First-principles data

Crystal & Space group & Functional & Result \\
\hline
monoclinic Mn2F5 & C2/c & r2SCAN+U & Mn 3d orbital occupancy per atom 4.9; mean energy of the filled manganese 3d states measured from the Fermi level -3.35 eV; F 2p orbital occupancy per atom 5.7; mean energy of the filled fluorine 2p states measured from the Fermi level -4.63 eV \\
SrCrZr2N4 & Cmcm & HSE06 hybrid DFT & calculated E_gap 0.00 eV \\
RhZnSn4 & I4/mcm & r2SCAN meta-GGA & bulk resistivity times mean free path along the axis where the product is largest 22.5 ×10⁻¹⁶ Ω m² \\
trigonal MgS2O6F2 & P-3 & r2SCAN+rVV10 & Vzz at the F nucleus 24.6 ×10²¹ V/m²; EFG asymmetry (F) 0.00 \\